First-principles data

[r2SCAN+D3(BJ)] HgB2C8N8 (P-3m1, #164) (remark: doubtful): hole mass (harmonic mean over directions) = 3.550 m_e